Computed values

r2SCAN predicts that In2GeO2 [P21] has a formation energy of -1.11 eV/atom.